Calculated properties

When an O atom (bonded to 2 Ga and 1 Zn; 3.38 Å from the defect) at an O vacancy holding two H (charge +2; as one H on metal and a hydroxyl; the missing O was bonded to 2 In and 1 Zn; nearest metals In at 2.0 Å, Zn at 2.5 Å, Zn at 2.8 Å, Zn at 3.7 Å and Ga at 4.0 Å) in a-InGaZnO4 at a low density of 4.75 g/cm³ is calculated with DFT-r2SCAN (remark: not checked against measurements; a learned potential made the glass; includes a lasting rearrangement of the glass; without the cell's charged background, about 0.2 eV higher per unit of positive charge; with the core hole its sign may differ), the initial-state O 1s core-level binding energy shift relative to the O average in the defect-free film is 0.39 eV and the initial-state contribution to the O 1s binding energy shift, referenced to the same atom with no defect present is -0.14 eV.